DFT results

| Crystal | System | Functional | Remark | Result |
|---|---|---|---|---|
| gas-phase reaction AlMe2Cl(NMe3) → AlMe2Cl + NMe3 | - | CCSD(T)//PBE0-D3(BJ) | - | bond-breaking enthalpy at 298 K 138.2 kJ mol⁻¹ |
| the gas-phase reaction Si(NEt2)(OMe)3 → Si(NEt2)(OMe)2 + OMe | - | CCSD(T)//PBE0-D3(BJ) | not checked against measurements | bond-breaking enthalpy at 298 K 518.0 kJ mol⁻¹ |
| gas-phase reaction GaH2(NEtMe) → GaH(NEtMe) + H | - | ωB97M-V//PBE0-D3(BJ) | not checked against measurements | bond-breaking enthalpy at 298 K 342.9 kJ mol⁻¹; Gibbs free energy of reaction at 298 K and 1 bar 310 kJ mol⁻¹; Gibbs free energy of reaction at 500 K and 1 bar 286 kJ mol⁻¹; Gibbs free energy of reaction at 700 K and 1 bar 263 kJ mol⁻¹ |
| gas-phase reaction MoCl(OH)4 → MoCl(OH)3 + OH | - | CCSD(T)//PBE0-D3(BJ) | not checked against measurements | bond-breaking enthalpy at 298 K 310.1 kJ mol⁻¹ |
| gas-phase reaction ZnCl(NEt2) → ZnCl + NEt2 | - | r2SCAN-D4//PBE0-D3(BJ) | not checked against measurements | bond-breaking enthalpy at 298 K 270.3 kJ mol⁻¹ |
| gas-phase reaction TePh2 → TePh + Ph | - | ωB97M(2)//PBE0-D3(BJ) | not checked against measurements | bond-breaking enthalpy at 298 K 274.5 kJ mol⁻¹ |
| gas-phase reaction TiCl3(SMe) → TiCl3 + SMe | - | CCSD(T)//PBE0-D3(BJ) | not checked against measurements | bond-breaking enthalpy at 298 K 267.0 kJ mol⁻¹ |
| gas-phase reaction GeH3(iPr) → GeH3 + iPr | - | CCSD(T)//PBE0-D3(BJ) | - | bond-breaking enthalpy at 298 K 304.2 kJ mol⁻¹ |
| gas-phase reaction SbMe2(tBu) → SbMe2 + tBu | - | r2SCAN-D4//PBE0-D3(BJ) | - | bond-breaking enthalpy at 298 K 184.2 kJ mol⁻¹ |
| gas-phase reaction Cr(vtms)(CO)5 → Cr(CO)5 + SiMe3(vinyl) | vtms: vinyltrimethylsilane | CCSD(T)//PBE0-D3(BJ) | the program warned about an electronic state | bond-breaking enthalpy at 298 K 132.0 kJ mol⁻¹ |
| gas-phase reaction Zn(NHMe)2 → Zn(NHMe) + NHMe | - | ωB97M(2)//PBE0-D3(BJ) | not checked against measurements | bond-breaking enthalpy at 298 K 325.3 kJ mol⁻¹ |
| gas-phase reaction Fe(CO)4(PMe3) → Fe(CO)3(PMe3) + CO | - | PBE0-D3(BJ) | this method missed its lab check; a ground state's spin is unsure | bond-breaking enthalpy at 298 K 178.4 kJ mol⁻¹; ΔrS(298 K, 1 bar) 200 J/(mol K) |
| gas-phase reaction Ti(GeH3)Cl3 → TiCl3 + GeH3 | - | ωB97M(2)//PBE0-D3(BJ) | not checked against measurements | bond-breaking enthalpy at 298 K 166.6 kJ mol⁻¹ |
| the gas-phase reaction ZnMe2(NH2Me) → ZnMe2 + MeNH2 | - | ωB97M-V//PBE0-D3(BJ) | not checked against measurements | bond-breaking enthalpy at 298 K 33.0 kJ mol⁻¹; Gibbs free energy of reaction at 298 K and 1 bar -6 kJ mol⁻¹; Gibbs free energy of reaction at 500 K and 1 bar -34 kJ mol⁻¹; Gibbs free energy of reaction at 700 K and 1 bar -62 kJ mol⁻¹ |
| gas-phase reaction TeMe → Te + Me | - | ωB97M-V//PBE0-D3(BJ) | spin-orbit coupling is treated only roughly | bond-breaking enthalpy at 298 K 228.0 kJ mol⁻¹; Gibbs free energy of reaction at 298 K and 1 bar 194 kJ mol⁻¹; Gibbs free energy of reaction at 500 K and 1 bar 170 kJ mol⁻¹; Gibbs free energy of reaction at 700 K and 1 bar 146 kJ mol⁻¹ |
| gas-phase reaction BiH2(OMe) → BiH2 + OMe | - | PBE0-D3(BJ) | not checked against measurements | bond-breaking enthalpy at 298 K 215.1 kJ mol⁻¹; ΔrS(298 K, 1 bar) 158 J/(mol K) |
| the gas-phase reaction MoCp2H2 → MoCpH2 + Cp | - | CCSD(T)//PBE0-D3(BJ) | not checked against measurements; a ground state's spin is unsure | bond-breaking enthalpy at 298 K 523.9 kJ mol⁻¹ |
| gas-phase reaction Hf(CF3)(OMe)3 → Hf(OMe)3 + CF3 | - | ωB97M-V//PBE0-D3(BJ) | not checked against measurements | bond-breaking enthalpy at 298 K 342.4 kJ mol⁻¹; Gibbs free energy of reaction at 298 K and 1 bar 280 kJ mol⁻¹; Gibbs free energy of reaction at 500 K and 1 bar 235 kJ mol⁻¹; Gibbs free energy of reaction at 700 K and 1 bar 191 kJ mol⁻¹ |
| gas-phase reaction YCp2(nPr) → YCp2 + nPr | - | ωB97M-V//PBE0-D3(BJ) | not checked against measurements | bond-breaking enthalpy at 298 K 291.1 kJ mol⁻¹; Gibbs free energy of reaction at 298 K and 1 bar 232 kJ mol⁻¹; Gibbs free energy of reaction at 500 K and 1 bar 190 kJ mol⁻¹; Gibbs free energy of reaction at 700 K and 1 bar 149 kJ mol⁻¹ |
| the gas-phase reaction Zr(NEtMe)4 → Zr(NEtMe)3 + NEtMe | - | ωB97M-V//PBE0-D3(BJ) | not checked against measurements | bond-breaking enthalpy at 298 K 372.9 kJ mol⁻¹; Gibbs free energy of reaction at 298 K and 1 bar 312 kJ mol⁻¹; Gibbs free energy of reaction at 500 K and 1 bar 269 kJ mol⁻¹; Gibbs free energy of reaction at 700 K and 1 bar 226 kJ mol⁻¹ |
| gas-phase reaction Os(PF3)4 → Os(PF3)3 + PF3 | - | ωB97M-V//PBE0-D3(BJ) | this method missed its lab check; a ground state's spin is unsure | bond-breaking enthalpy at 298 K 218.2 kJ mol⁻¹; Gibbs free energy of reaction at 298 K and 1 bar 162 kJ mol⁻¹; Gibbs free energy of reaction at 500 K and 1 bar 122 kJ mol⁻¹; Gibbs free energy of reaction at 700 K and 1 bar 82 kJ mol⁻¹ |
| gas-phase reaction RuCpI(CO)2 → RuI(CO)2 + Cp | - | CCSD(T)//PBE0-D3(BJ) | not checked against measurements | bond-breaking enthalpy at 298 K 394.8 kJ mol⁻¹ |
| the gas-phase reaction ZrCp2Et2 → ZrCp2Et + Et | - | PBE0-D3(BJ) | not checked against measurements | bond-breaking enthalpy at 298 K 208.1 kJ mol⁻¹; ΔrS(298 K, 1 bar) 199 J/(mol K) |
| the gas-phase reaction MgCp2(NCMe) → MgCp2 + MeCN | NCMe: acetonitrile | ωB97M-V//PBE0-D3(BJ) | not checked against measurements | bond-breaking enthalpy at 298 K 18.0 kJ mol⁻¹; Gibbs free energy of reaction at 298 K and 1 bar -13 kJ mol⁻¹; Gibbs free energy of reaction at 500 K and 1 bar -38 kJ mol⁻¹; Gibbs free energy of reaction at 700 K and 1 bar -62 kJ mol⁻¹ |